DFT results

compound, space group, case, functional, average volume per atom [Å³ per atom]
HfZrSe2Te2, P-3m1, -, r²SCAN+D3(BJ), 27.8
SnLi4SiS6, P1, +3% strain applied along the [100] axis, PET-OMAD-S (machine-learned potential), 20.6